When ZnCdTe₂ (R3m) is calculated with PBE0@PBE, the calculated bandgap energy is 2.03 eV.

When a sheet of MoSe2 (+0.5% uniaxial strain in its plane, at right angles to a shortest lattice vector) is calculated with PET-OMAD-S (machine-learned potential), the lowest zone-center optical phonon frequency (negative if imaginary) is 162.2 1/cm.

When GaSc₃Ge (Pm3̄m) is calculated with DFT (PBE) (remark: without LO-TO splitting), the top zone-centre optical mode is 373 1/cm.

When ZnMgCa₂N₂I₂ (Cmm2) (on the lattice of Ca2MgCdN2I2) is calculated with PBEsol+D3, the electron band mass is 0.26 m0.

We ran DFT (PBEsol) on VAlGe₂ (R3m) (at 5 GPa) and found that its unit-cell parameter a is 3.925 Å, its c lattice constant is 15.34 Å, its D_calc is 5.435 g/cm^3, its ⟨dNN⟩ is 2.462 Å, its d_min(V–first shell) is 2.473 Å and its largest V–ligand distance in the first coordination shell is 2.691 Å.

We ran DFT-LDA on a two-dimensional structure of SnSSe and found that its IP is 6.28 eV.

When TiVC2 (R-3m) (-3% biaxial strain in the (11-20) plane, other dimensions held) is calculated with PET-OMAD-S (machine-learned potential), the E_strained − E_unstrained is 36.12 meV/atom and the average in-plane stress (tensile positive) is -22.90 GPa.

When SnSi₇ (P4̄3m) (on the lattice of Si7Ge) is calculated with PET-OMat-S (machine-learned potential), the bulk modulus B is 99 GPa.

When orthorhombic Cu2GeSe3 (Imm2) (-1.5% biaxial strain in the (001) plane) is calculated with PBE+D3, the calculated bandgap energy is 0.00 eV. Experimentally, unstrained Cu2GeSe3 (Imm2) has a band gap of 0.78 eV (direct).

We ran PET-OMat-S (machine-learned potential) on Mn₂Sr₃O₈ (R3̄m) and found that its Hill-averaged shear modulus GH is 32.22 GPa, its Hill-averaged Young's modulus is 85.00 GPa, its stiffness matrix element C11 is 111.7 GPa, its stiffness matrix element C12 is 51.39 GPa, its stiffness matrix element C13 is 55.29 GPa and its stiffness matrix element C33 is 171.9 GPa.

We ran PBEsol+SOC on HfZr₃ (Pm3̄m) and found that its density of electronic states g(E) within roughly 0.2 eV on either side of the Fermi level is 1.497 states/eV per atom and its average electron speed at the Fermi level is 4.308 10⁵ m/s.

We ran DFT (PBEsol) on anatase-type zirconia (-3% biaxial strain in the (110) plane, other dimensions held) (remark: without LO-TO splitting) and found that its top zone-centre optical mode is 688 1/cm. In the lab, unstrained ZrO2 (monoclinic, P21/c) shows a highest zone-centre phonon of 757 cm⁻¹ (highest Raman-active mode, Raman spectroscopy).

We ran DFT (PBE) on low quartz (silica) and found that its calculated bandgap energy is 5.67 eV. Experimentally, it has a band gap of 9.0 eV (quartz, approximate).

When NiCo₃Si₈ (C2/m) (+1% biaxial strain in the (001) plane, other dimensions held) is calculated with DFT (PBE), the density of electronic states g(E) within roughly 0.4 eV on either side of the Fermi level is 0.296 states/eV per atom, the E_strained − E_unstrained is 3.080 meV/atom and the average in-plane stress (tensile positive) is 3.700 GPa.

When a two-dimensional structure of W₃NbSe₆Te₂ is calculated with DFT-LDA, the density of electronic states g(E) within roughly 0.2 eV on either side of the Fermi level is 0.507 states/eV per atom.

When SnCu₃Ni₃Li (Amm2) (-0.8% biaxial strain in the (100) plane) is calculated with SevenNet-0 (machine-learned potential), the V/N is 12.4 Å3/atom.